At the r²SCAN level, Ca3Pd2Au2 (No. 12) shows a main component V_zz of the EFG tensor at Pd of 15.2 ×10²¹ V/m², a η_Q(Pd) of 0.32, an absolute value of the nuclear quadrupole coupling constant of palladium of 242 MHz and a highest NQR transition frequency for Pd of 71.2 MHz.

According to r²SCAN+rVV10, Cu2HfTe3 (No. 11) has an E_above_hull of 19 meV atom⁻¹, a cohesive energy per atom of 4.27 eV atom⁻¹, a density ρ of 7.42 g/cm^3 and an energy of formation including the spin-orbit interaction of -0.521 eV atom⁻¹.